{"formula": "rhombohedral ZnInGaO4 (IGZO)", "sg": "R3m, no. 160", "case": "O-site Br (Br_O), ordered model, O site with 1 Ga and 3 Zn neighbors, q = +1, defect density 1e20 cm⁻³, without phonon-carrier scattering", "xc": "HSE06 (partly with r2SCAN force constants) + T-matrix and Boltzmann transport", "remark": "the same calculation in r2SCAN missed its lab check on dopants that give free carriers; the defect's scattering is probably a little low; the real, disordered material conducts heat much less well", "in-plane (⊥ c) lattice thermal conductivity at 300 K [W m-1 K-1]": 20.7, "κL ∥ c at 300 K [W m-1 K-1]": 14.8}
{"formula": "adsorbate-free Pd (111) facet", "case": "N atom (in H6NSi3; bonded to 3 Si, and to Pd of the surface) of reacted trisilylamine (split into H6NSi3 (on Pd) and 3 × H (on Pd)), surface concentration Γ = 0.95 nm⁻²", "xc": "RPBE ΔSCF on r2SCAN+rVV10 geometries", "remark": "its lab check passed, but had no case like this; other products may be lower", "N 1s binding energy (referenced to the Fermi level, calibrated to one measured line) [eV]": 397.06}
{"formula": "the gas-phase ion-pair formation e⁻ + NMe2Pr → nPr⁻ + NMe2⁺ (rearranged) + e⁻", "case": "parent molecule: N,N-dimethylpropylamine", "xc": "PBE0-D3(BJ)//ωB97X-D3(BJ)", "remark": "not checked against measurements", "0 K thermochemical limit for the reaction [eV]": 9.19}
{"formula": "alpha-Al2O3", "sg": "R-3c", "case": "F on O's site next to a vacancy of O, net spin 0 μB at charge +3 and 1 μB at charge +2, in a metastable form at charge +2", "xc": "HISS", "remark": "the pair isn't bound at some charges", "mass-weighted displacement ΔQ between charge states +3 and +2 [amu^½ Å]": 2.12, "maximum atomic displacement between charge states +3 and +2 [Å]": 0.23}
{"formula": "unmodified NiAl (110) surface", "case": "ordered monolayer of the sulfonic acid C4H10O3S (R-SO3H → RSO3* + ½ H2, R = butyl), surface density 4.33 molecules per nm², 1 in each cell", "xc": "optB88-vdW on rev-vdW-DF2 geometries", "remark": "not checked against measurements; noisy by about 0.05 eV", "work function Φ of the uncoated substrate [eV]": 4.91}
{"formula": "gaseous Cr(CO)5(CNMe)", "case": "name: pentacarbonyl(methyl isocyanide)chromium", "xc": "binary-encounter-Bethe (BEB) theory on G0W0 levels//ωB97X-D3(BJ)", "remark": "not checked against measurements", "Maxwellian electron-impact ionization rate coefficient at Te = 2 eV [m³/s]": 9.8e-16, "Maxwellian electron-impact ionization rate coefficient at Te = 3 eV [m³/s]": 5.6e-15, "Maxwellian electron-impact ionization rate coefficient at Te = 5 eV [m³/s]": 3.1e-14, "Maxwellian electron-impact ionization rate coefficient at Te = 10 eV [m³/s]": 1.6e-13}
{"formula": "β-Si3N4(0001) terminated with 6.0 NH2 and 6.0 NH groups per nm²", "case": "reaction N-H* + SiHMe3 → N-SiMe3* + H2 (first ligand exchange), 1.50 nm² surface cell", "xc": "HSE06-D3(BJ)//r2SCAN+rVV10", "calculated pre-reaction bandgap of the thin slab with surface states included [eV]": 4.14, "position of the slab's highest filled level on the vacuum scale prior to the reaction step [eV]": -4.87, "position of the initial slab's lowest empty electronic state relative to E_vac [eV]": -0.73, "calculated thin-slab band gap including surface states at the transition state [eV]": 4.17, "calculated thin-slab band gap including surface states after the reaction and removal of any gaseous product [eV]": 4.24, "ε_HOMO of the product slab relative to the vacuum level after removal of any volatile product [eV]": -5.05}
{"formula": "polar orthorhombic (Pca21) Hf0.5Zr0.5O2", "case": "(101) film at -2% biaxial strain, one quasi-random Hf16Zr16O64 cell, uniform polarization reversal with the polar and spacer layers swapping roles", "xc": "r2SCAN+rVV10", "transition-state cell volume normalized per cation site [Å3]": 34.19, "calculated Eg (at the transition state) [eV]": 4.80}
{"formula": "near-interface N_O in an a-Al2O3/a-In3GaZn2O8 stack", "case": "mixed Al/Ga/In coordination (1/1/1), 0.1 Å inside a-In3GaZn2O8 from interface 1", "xc": "HISS", "remark": "one site in one model; a metastable level in HSE06; the glass itself may hold the carrier; includes a wider rearrangement of the stack; not converged with the cell's size; an unsure charge correction; its depth differs with its charge; the same calculation in HSE06 missed its lab check", "+4/-1 trap level above the valence band edge of amorphous In3GaZn2O8 [eV]": 2.60}
{"formula": "α-AlF3(11-20)", "case": "reaction Al(py)* + pyridine(g) → Al(py)2* (py = pyridine) at a top Al atom (originally bonded to 5 F), surface unit cell of 1.39 nm²", "xc": "rev-vdW-DF2//r2SCAN+rVV10", "remark": "not checked against measurements; a state may be metastable", "ΔE of ligand uptake [eV]": -1.33}
{"formula": "zinc-blende gallium monophosphide", "case": "Ga-site Re (Re_Ga), net spin moment: 0 μB for charge 0, 1 μB for charge -1", "xc": "DD-r2SCAN", "mass-weighted displacement ΔQ between charge states 0 and -1 [amu^½ Å]": 2.03, "maximum atomic displacement between charge states 0 and -1 [Å]": 0.12}
{"formula": "hydroxylated (-111) surface of monoclinic HfO2 with 2.3 terminal and 2.3 bridging OH groups per nm²", "case": "C atom (in C12H30N4W; bonded to 3 H and C; 2.4 Å above the adsorbate-free surface's top heavy atom; one of 3 alike) of reacted W(NtBu)2(NMe2)2 (turned into C12H31N4OW (with OH from the slab, on Hf and O)), surface concentration Γ = 0.57 nm⁻²", "xc": "PBEsol ΔSCF on r2SCAN+rVV10 geometries", "remark": "not checked against measurements; other products may be lower", "core-level C 1s binding-energy shift (relative to C bonded to 3 H and C in gaseous W(NtBu)2(NMe2)2) [eV]": -0.59}